With kinetic Monte Carlo on the mean of r²SCAN and BEEF-vdW, we obtain for the oxygen left on a one-atom-thick rhodium overlayer on the (111) face of iridium by an exposure of 100 L to O₂ at 300 K an oxygen coverage of 0.50 ML. With kinetic Monte Carlo on r²SCAN (VASP), we obtain for oxygen on a monolayer of Ru on Pt(111), after 30 L of O2 at 200 K an oxygen coverage of 0.57 ML. With kinetic Monte Carlo on r²SCAN (VASP), we obtain for O on Ru(0001) exposed to 3 L O₂ at 350 K an oxygen coverage of 0.09 ML.